Pd$_4$Pt$_5$Cu [P4/mmm]
functional: r²SCAN
plasma frequency: 6.31 eV
rms electron group velocity at E$_F$: 3.86 ×10⁵ m/s
product of electrical resistivity ρ and carrier mean free path λ: 6.11 ×10⁻¹⁶ Ω m²
lowest Drude plasma frequency: 5.50 eV
ω$_p$,max: 6.68 eV
ρλ product along the best axis: 5.38 ×10⁻¹⁶ Ω m²

SrHfBi$_2$ [R$\bar{3}$m]
functional: r²SCAN+rVV10
resistivity–mean free path product along the worst axis: 86.8 ×10⁻¹⁶ Ω m²

NaZnAs [P4/nmm]
functional: r²SCAN
mean atoms-in-molecules (AIM) basin volume for Na: 9.9 Å3
mean atoms-in-molecules (AIM) basin volume for Zn: 14.7 Å3
mean atoms-in-molecules (AIM) basin volume for As: 35.9 Å3

La$_2$Pu$_2$O$_7$ [Fd$\bar{3}$m]
functional: r²SCAN+U
local magnetic moment on Pu: 3.57 Bohr magnetons

Nb$_4$InB$_2$As [P$\bar{6}$m2]
functional: r²SCAN
minimum Nb–B interatomic distance: 2.25 Å
minimum Nb–As interatomic distance: 2.63 Å
minimum Nb–In interatomic distance: 3.04 Å

ordered Ta$_{0.5}$Nb$_{0.5}$S$_2$ [Pm]
functional: r²SCAN+rVV10
in-plane electron mass: 1.5 mₑ
conduction-band density-of-states effective mass: 3.7 mₑ
effective density of states in the conduction band at 300 K: 1.8e+20 per cm³
gap to the next-higher conduction band in the same spin channel: 0.16 eV
hole effective mass: 1.5 mₑ
intralayer hole effective mass: 1.1 mₑ

AgAuTe [F$\bar{4}$3m], gold-197 Mössbauer spectra
functional: r²SCAN
Au Mössbauer ΔE$_Q$: 0.00 mm/s

Mn$_2$Pt$_3$Ga [C2/m]
functional: r²SCAN
magnitude of the Mn spin magnetic moment with spin-orbit coupling: 3.99 Bohr magnetons
magnitude of the Pt spin magnetic moment with spin-orbit coupling: 0.13 Bohr magnetons
net spin magnetisation including spin-orbit coupling: 4.32 μB per formula unit

Ti$_2$MoCo [Fm$\bar{3}$m]
functional: r²SCAN
mean atoms-in-molecules (AIM) basin volume for Ti: 10.0 Å3
mean atoms-in-molecules (AIM) basin volume for Mo: 19.9 Å3
mean atoms-in-molecules (AIM) basin volume for Co: 16.8 Å3

BaH$_6$F$_8$ [P$\bar{6}$2c]
functional: r²SCAN shifted to the HSE06 gap
refractive index extrapolated to infinite wavelength: 1.37
high-frequency dielectric constant ε$_∞$: 1.89
refractive index at a wavelength of 589 nm: 1.38
long-wavelength birefringence: 0.004
Δn at 589 nm: 0.004
Abbe number (ν$_d$): 120

BaTeO$_3$ [P2$_1$/m]
functional: r²SCAN
shear modulus: 23.2 GPa
elastic modulus (E): 60.0 GPa
Poisson's ratio ν: 0.29
volumetric mass density: 5.54 g cm⁻³
hydrostatic bulk modulus: 47.2 GPa
universal anisotropy index A^U: 1.1

Mg$_2$Ru$_2$SnGe [P4mm]
functional: r²SCAN
resistivity–mean free path product along the worst axis: 137 ×10⁻¹⁶ Ω m²

Sc$_5$Au$_4$Al [P4/mmm]
functional: r²SCAN
σ$_{abs}$/V for a small spherical nanoparticle in water at λ = 400–700 nm: 23 μm²/μm³
σ$_{abs}$/V for a small spherical nanoparticle in water at λ = 700–1350 nm: 8.4 μm²/μm³

C$_7$H$_{14}$Ag$_2$N$_4$S$_2$ [P$\bar{1}$]
functional: r²SCAN+rVV10
m$_e$*: 5.40 mₑ

Cs4Sn2Te7 [C2/c]
functional: r²SCAN + spin-orbit coupling
spin splitting of the valence band: 0.00 meV
k-linear spin-splitting coefficient of the valence band: 0.00 eV Å
conduction band spin-splitting energy: 0.00 meV
spin-splitting strength α in the conduction band: 0.00 eV Å

Sr2PdAl2 [C2/c]
functional: r²SCAN
spectral extent of optical hyperbolicity: 0.00 eV
absorptive part ε$_2$ of the interband dielectric function averaged from 800 to 2500 nm: 31